DFT results

crystal, space group, system, theory, formation energy from the elements [eV/atom], experimental value
Ca4Nb6O19, "I23, no. 197", -, r2SCAN+rVV10, -3.08, -
Hf5NiSn3, "P63/mcm, no. 193", -, DFT (PBEsol), -0.48, -
Th3Ga2, P4/mbm, -, DFT (r2SCAN), -0.46, -
Y6RuZn5, Cmmm, -, DFT (r2SCAN), -0.41, -
Nb3Co, "Pm-3n, no. 223", -, DFT (r2SCAN), -0.01, -
Ge2AsTe6, "C2/c, no. 15", -, DFT (r2SCAN), 0.08, -
Ag5In3, "C2/c, no. 15", -, DFT (r2SCAN), -0.04, -
In24MoSi23O72, "C2, no. 5", -, DFT (r2SCAN), -2.33, -
Ca8Ta11PO38, "P2, no. 3", -, r2SCANh, -3.13, -
CuMgInTe3, C222, -, r2SCAN+rVV10, -0.55, -
LiBa15Zr10O35, "I-4, no. 82", spin-restricted, DFT (r2SCAN), -3.38, -
Sr6In2O, "Fm-3m, no. 225", -, r2SCAN+rVV10, -0.93, -
MgHg4Te5, I-4m2, -, r2SCAN+rVV10, -0.33, -
Al2Te4O11, "P21/c, no. 14", -, r2SCAN+rVV10, -1.78, -
LuRuB2, "Pnma, no. 62", -, DFT (PBEsol), -0.69, -
BaCO2, Imm2, -, DFT (r2SCAN), -1.82, -
LaNiB3O7, Cmme, -, r2SCANh, -2.79, -
beta-GaS, P63/mmc, -, vdW-DF3-opt2, -0.68, "formation enthalpy = -209.2 kJ/mol, or -1.084 eV/atom (hexagonal, 298 K)"
Sc5Se4, "I4/m, no. 87", spin-restricted, r2SCAN+rVV10, -1.57, -
Rh2InGa, "P4/mmm, no. 123", -, DFT (PBEsol), -0.57, -
CaPtAl3, "I4mm, no. 107", -, DFT (r2SCAN), -0.75, -
TaFe2B2, "I4/mmm, no. 139", -, r2SCAN+rVV10, -0.46, -
Hf2SnSb3, "P-4m2, no. 115", -, r2SCAN+rVV10, -0.44, -
Tb2Os2Ge2B, C2/m, -, DFT (PBEsol), -0.64, -